{"formula": "TiAgAl2", "sg": "P4/mmm", "case": "P = 4.5 GPa", "xc": "DFT (PBE)", "density of states within about 0.2 eV of the Fermi level [states/eV per atom]": 0.480, "mean Fermi velocity [10⁵ m/s]": 4.570}
{"formula": "Co3GaN", "sg": "Pm-3m", "xc": "WC", "density of states within about 0.2 eV of the Fermi level [states/eV per atom]": 0.644, "spin polarisation near the Fermi level [%]": -20.90, "largest spin moment on one atom [μB]": 0.812}
{"formula": "Zr2VCo3Si3", "sg": "Amm2", "xc": "revTPSS", "density of states within about 0.2 eV of the Fermi level [states/eV per atom]": 0.754}
{"formula": "HfReS2Se2", "sg": "P3m1", "xc": "r2SCAN meta-GGA", "density of states within about 0.2 eV of the Fermi level [states/eV per atom]": 0.489}
{"formula": "Hf3Ti3N4", "sg": "R32", "case": "at 4 GPa", "xc": "revTPSS", "density of states within about 0.2 eV of the Fermi level [states/eV per atom]": 0.398}
{"formula": "cubic ReO3", "sg": "Pm-3m", "case": "+1% biaxial strain parallel to (110)", "xc": "WC", "remark": "doubtful", "density of states within about 0.2 eV of the Fermi level [states/eV per atom]": 0.221}
{"formula": "CoZnO2", "sg": "P3m1", "case": "+1.5% biaxial strain parallel to (0001)", "xc": "TPSS", "remark": "not the ground state; doubtful", "density of states within about 0.2 eV of the Fermi level [states/eV per atom]": 0.029, "spin polarisation near the Fermi level [%]": -45.88}
{"formula": "In2Al2N3P", "sg": "Pmm2", "case": "+3% strain along [100], no Poisson relaxation", "xc": "PBE+D4", "density of states within about 0.2 eV of the Fermi level [states/eV per atom]": 0.065}
{"formula": "MnP-type CrP", "sg": "Pnma", "xc": "DFT (PBEsol)", "density of states within about 0.2 eV of the Fermi level [states/eV per atom]": 0.819}
{"formula": "Rh2Cu", "sg": "I4/mcm", "case": "+1% biaxial strain parallel to (100)", "xc": "WC", "density of states within about 0.2 eV of the Fermi level [states/eV per atom]": 1.532, "spin polarisation near the Fermi level [%]": -6.75, "largest spin moment on one atom [μB]": 0.746}
{"formula": "RhO2", "sg": "I4_1/amd", "xc": "DFT (PBE)", "density of states within about 0.2 eV of the Fermi level [states/eV per atom]": 0.789, "energy relative to the rutile structure [meV/atom]": 211.3}
{"formula": "Zr2NbRu3Si3", "sg": "Amm2", "xc": "revTPSS", "density of states within about 0.2 eV of the Fermi level [states/eV per atom]": 0.594}